DFT results

| crystal | space group | method | calculated E<sub>g</sub> [eV] |
|---|---|---|---|
| BiSr<sub>2</sub>Fr<sub>2</sub>As | P4mm | HSE06 | 1.20 |
| SrIF | P4/nmm | HSE06+D3 | 5.33 |
| Co<sub>2</sub>Ag<sub>3</sub>F<sub>10</sub> | P-1 | r2SCAN | 0.29 |
| V<sub>2</sub>CsAsO<sub>8</sub> | P-3 | HSE06 | 4.23 |
| BaMg5Sb4 | P3m1 | HSEsol | 0.35 |
| Nb<sub>3</sub>TeI<sub>4</sub>Br<sub>3</sub> | P3m1 | r²SCAN+rVV10 | 0.84 |
| Os<sub>2</sub>VTa<sub>3</sub>B<sub>3</sub> | Pmma | PBE | 0.00 |
| BeLi<sub>2</sub>OF<sub>2</sub> | R3m | PBE0 | 10.28 |